[DLPNO-CCSD(T)/CBS//B3LYP-D4 plus ωB97M-V/SMD solvation] reaction NH3 + Si(OH)3(NHSiH3) → SiH3(NH2) + Si(OH)3(NH2) in aqueous solution, un-ionized molecules at 1 M in pure water, without explicit solvation (remark: checked against only a few measurements): reaction free energy at 25 °C = 8.5 kJ mol⁻¹
[r2SCAN + transition-state theory with r2SCAN vibrations] rhodium monosilicide [Pnma], stoichiometric composition (remark: this method missed its lab check on diffusion in compounds; a lower path may exist): Ea(Rh, ∥ c, 300 °C) for net transport, non-tracer = 5.30 eV, log10 of the mass-transport (non-tracer) diffusion coefficient of Rh along the c axis in cm²/s at 100 °C = -68.8, log10 of the mass-transport (non-tracer) diffusion coefficient of Rh along the c axis in cm²/s at 300 °C = -43.8, log10 of the mass-transport (non-tracer) diffusion coefficient of Rh along the c axis in cm²/s at 400 °C = -36.9, Arrhenius pre-exponential term for net Rh transport diffusivity along [001], not tracer diffusivity = 700 cm²/s, activation volume for net-transport (non-tracer) diffusion of Rh along the c axis = 0.66 atomic volumes
[transition-state theory on r2SCAN+rVV10] amorphous HfO2 with 6.7 OH per nm², reaction O-H* + HfCp(NMe2)3 → O-Hf(C5H5)(NMe2)2* + HNMe2 (HfCp(NMe2)3 = (cyclopentadienyl)tris(dimethylamido)hafnium), 1.19 nm² cell, gas at 10 Pa (remark: this method missed its lab check on sticking probabilities; a lower path may exist; includes a rearrangement of the surface; one patch of a glass that a learned potential made): log10(A / s⁻¹) for the reaction from the adsorbed state at 250 °C = 12.5, log10 of the rate constant from the adsorbed state in s⁻¹ at 250 °C = 12.9
[r2SCAN-D4//ωB97X-D3(BJ)] gaseous TaHF3⁻, singlet, anion of: trifluorohydridotantalum: relative electronic energy of the triplet (singlet = 0) = 0.28 eV
[r2SCAN+rVV10//rev-vdW-DF2] reaction 3/4 WSi2(s) + WO2Cl2(g) → SiO2(s) + 7/4 W(s) + 1/2 SiCl4(g) (remark: this method missed its lab check, putting depositions too far uphill): ΔEel for the reaction = -4.46 eV, Gibbs free energy change at 200 °C for gaseous reactants and products each at 1 bar = -3.75 eV, Gibbs free energy change at 300 °C for gaseous reactants and products each at 1 bar = -3.62 eV, Gibbs free energy change at 400 °C for gaseous reactants and products each at 1 bar = -3.48 eV
[HSE06 ΔSCF on r2SCAN+rVV10 geometries] clean α-Al2O3(0001), Cl atom (bonded to Si, and to Al of the surface) of intact adsorbed SiCl4, 0.73 nm⁻² coverage (remark: its lab check passed, but had no case like this; at best metastable, as a reacted form is lower): binding energy Eb of the chlorine 2p3/2 level with respect to the vacuum level of the surface without adsorbates (calibrated to one measured line) = 206.79 eV
[ωB97M-V//ωB97X-D3(BJ)] gaseous BMeI2, name: diiodo(methyl)borane: vertical ionisation energy (VIE) = 9.31 eV
[r2SCAN+rVV10] CHF3 on the (0001) face of low-quartz SiO2 bearing 9.7 geminal silanol groups per nm², non-dissociative adsorption, θ = 0.70 nm⁻²: nearest nonbonded approach of adsorbate F to surface Si = 3.19 angstrom, largest C-F bond length change upon adsorption = 0.012 angstrom, largest C-H bond length change upon adsorption = -0.001 angstrom
[PBEsol (partly with r2SCAN force constants) + T-matrix and Boltzmann transport] gallium monoarsenide, fluorine in an interstitial position, q = -1, defect density 1×10²⁰ cm⁻³, without phonon-carrier scattering (remark: the same calculation in r2SCAN missed its lab check on dopants that give free carriers; the defect's scattering is probably a little low): κph at 300 K for a 20 nm phonon-boundary scattering length = 4.86 W/mK, κph at 300 K for a 100 nm phonon-boundary scattering length = 9.21 W/mK, κph at 300 K for a 1000 nm phonon-boundary scattering length = 15.1 W/mK
[LDA] polar orthorhombic Pca21 phase of HfO2 in which yttrium replaces 6.25% of the cations, filling consecutive cation planes normal to c one at a time, and 1.56% of the oxygen atoms are removed for charge balance, relaxed lattice, Hf30Y2O63 simulation cell (remark: not checked against measurements): mean optical dielectric constant = 5.10
[transition-state theory on r2SCAN+rVV10] bare W(110), trimethylaluminium adsorbed on a full inhibitor layer of bis(dimethylamino)dimethylsilane (bound by SiMe2(NMe2)2 → SiC4H12N* + C2H6N*; 1.3 per nm²), 1.48 nm² cell (remark: not checked against measurements; with estimated vibrations): Arrhenius Ea for molecular desorption at 250 °C = 0.45 eV, log10 of the pre-exponential factor for molecular desorption in s⁻¹ at 250 °C = 15.9, common logarithm of k_des in s⁻¹ for the molecularly adsorbed species leaving intact at 150 °C = 10.5, common logarithm of k_des in s⁻¹ for the molecularly adsorbed species leaving intact at 250 °C = 11.6, common logarithm of k_des in s⁻¹ for the molecularly adsorbed species leaving intact at 350 °C = 12.3
[optB88-vdW//rev-vdW-DF2] elementary step CoCl2* + SiH3* → CoCl* + SiH3Cl* on Co/Si-terminated CoSi(100) (remark: the same calculation in rev-vdW-DF2 missed its lab check): reaction barrier referenced to the separately adsorbed reactants = 0.82 eV
[r2SCAN+rVV10] (Sc, Ta) co-doped SrTiO3 perovskite (1 Sc and 1 Ta on Ti sites per 8 f.u.), lowest-energy configuration found, zero stress, space group P1, pseudocubic axes with a ≤ b ≤ c (remark: not checked against measurements; functionals give different space groups; omits the quantum motion that keeps real SrTiO3 non-polar; includes local shifts around the defects): mean Ti polar displacement ⟨ua⟩ = 0.025 angstrom, average Ti polar off-centering along b = 0.021 angstrom, mean polar displacement Δ_Ti along c = 0.088 angstrom
[PBEsol on HSE06 geometries] (110)Si/SiO2 structure, interstitial H (charge +1; 4.3 Å into the amorphous SiO2 from the interface; nearest its centre are H at 0.0 Å, O at 1.0 Å and O at 2.0 Å) in a stack (remark: atoms' shifts narrowly missed their lab check; one small model of the interface): initial-state O 1s XPS shift produced by the defect at a single atomic site 1.0 Å from its center = 3.51 eV, initial-state O 1s XPS shift produced by the defect at a single atomic site 2.0 Å from its center = 1.22 eV, initial-state Si 2p core-level shift (CLS) in binding energy due to the defect for a single atom at 2.3 Å from its centre (lower in value of 2 inequivalent sites there) = 1.39 eV, defect-induced initial-state Si 2p binding-energy shift for one atom 2.3 Å from the defect center (higher-valued of 2 site types at that distance) = 1.48 eV, initial-state O 1s XPS shift produced by the defect at a single atomic site 2.5 Å from its center = 0.77 eV, initial-state O 1s XPS shift produced by the defect at a single atomic site 2.6 Å from its center = 1.03 eV
[r2SCAN ΔSCF on r2SCAN+rVV10 geometries] clean NiSi(010) slab (Miller indices referred to the Pnma cell with b shortest), C atom (in C3NiO3; bonded to O and Ni; one of 2 alike) of reacted Ni(CO)4 (split into C3NiO3 (on Ni and Si) and CO (on Ni)), 0.89 nm⁻² coverage (remark: its lab check passed, but had no case like this; the thin slab distorts; the surface is metastable, as it has a lower form; other products may be lower): binding energy Eb of the carbon 1s level with respect to the Fermi energy after calibration to one experimental line = 286.24 eV
[r2SCAN+rVV10] hexafluorobutadiene adsorbed on bare β-Ga2O3(010), non-dissociative adsorption, θ = 0.73 nm⁻² (remark: the surface is metastable, as it has a lower form; at best metastable, as a reacted form is lower in r2SCAN+rVV10; a bond of the surface opens): Bader charge on the adsorbate (net, positive for electron loss) = 0.11 e, E_vac(after adsorption) − E_vac(before adsorption) = 0.46 eV
[HSE06 + Boltzmann transport with a constant mean free path] Pt3Ga [I4/mcm], cell and coordinates from the r²SCAN meta-GGA (remark: the same calculation in r2SCAN missed its lab check; the lattice has imaginary phonons at 295 K in one or more functionals; the mean Hall coefficient's sign depends on the scattering that is assumed): ordinary RH at 295 K (H ∥ a, low-field limit, negative if electron-like) = -0.906 ×10⁻¹⁰ m³/C, ordinary part of the weak-field Hall coefficient at 295 K for H//c (RH < 0 if electron-like) = -0.182 ×10⁻¹⁰ m³/C, ordinary ⟨RH⟩ (295 K, B → 0, orientation average) = -0.665 ×10⁻¹⁰ m³/C
[HSE06 on r2SCAN+rVV10 geometries] monolayer MoS2 on a polar monolayer of α-In2Se3-type Al2Se3, 2×2 on √3×√3 cells, rotated by 30°, the polar layer strained to fit, the polar layer's dipole away from MoS2, which lies on its sixfold side (remark: not checked against measurements): valence band maximum relative to the vacuum above (at Γ in the supercell's folded zone) = -6.370 eV, layer 1 contribution to the VBM (layers counted from the bottom) = 4 %, layer 2 contribution to the VBM (layers counted from the bottom) = 96 %, conduction band minimum relative to the vacuum above (at M in the supercell's folded zone) = -4.739 eV, layer 1 contribution to the CBM (layers counted from the bottom) = 99 %, layer 2 contribution to the CBM (layers counted from the bottom) = 1 %
[HSE06 at r2SCAN's lattice] β-trisilicon tetranitride, complex of a substitutional germanium impurity at the silicon site and a substitutional carbon impurity at the silicon site, charge -2, C1 symmetry, local vibrational mode: the 2nd highest of 2 found about its light atoms, mostly of atoms other than the defect's C, in a phonon gap (remark: its lab check passed, but had no case like this; further local modes may be missing; may lie within the host's longitudinal optical band): harmonic vibrational frequency = 766 cm-1
[transition-state theory with Eckart tunneling on r2SCAN-D4//ωB97X-D3(BJ)] gas-phase proton-transfer reaction SiCl4 + H2O → SiCl3OH + HCl (remark: the same calculation in ωB97M-V missed its lab check on rates): log₁₀ of the rate coefficient in cm³ molecule⁻¹ s⁻¹ at 100 °C in the high-pressure limit = -24.0, log₁₀ of the rate coefficient in cm³ molecule⁻¹ s⁻¹ at 200 °C in the high-pressure limit = -21.6, log₁₀ of the rate coefficient in cm³ molecule⁻¹ s⁻¹ at 300 °C in the high-pressure limit = -20.0, log₁₀ of the rate coefficient in cm³ molecule⁻¹ s⁻¹ at 400 °C in the high-pressure limit = -18.9
[r2SCAN] added Al atom in a-GeO2, εF = Eg/2, referenced to the VBM (remark: not checked against measurements; a learned potential made the glass): energetically favored charge state = 1 e
[RPBE ΔSCF on r2SCAN+rVV10 geometries] p(2×1)-O/Mo(110) (0.5 ML, threefold hollow), Mg atom (bonded to 6 C, and to 2 O of the surface) of intact adsorbed MgCp2, 0.89 nm⁻² coverage (remark: not checked against measurements; partly dissociated, with a bond stretched by over 18%): core-level Mg 2p3/2 binding-energy shift (relative to Mg bonded to 10 C in gaseous MgCp2, after adding the adsorbate-free surface's work function) = -0.93 eV
[r2SCAN+rVV10] one Li atom on free-standing monolayer 1H-MoSe2 with one Se vacancy in the upper face (remark: not checked against measurements; the top is a crossing of two electronic states): ΔE‡ for downward passage through the sheet, relative to the landing site on the upper face = 3.65 eV, bottom-to-top penetration barrier (Eb) from the as-landed adsorbed state = 3.34 eV
[RPBE] diffusion of the Sc vacancy along the Σ3 (112)[1-10] symmetric tilt grain boundary in L12 Al3Sc (remark: not checked against measurements): migration activation energy Ea,m parallel to [1-10] = 1.28 eV, migration activation energy Ea,m parallel to [11-1] = 2.46 eV, lowest-direction migration energy relative to bulk = -1.95 eV, migration barrier in the easiest direction minus the bulk's, plus the segregation energy = -2.24 eV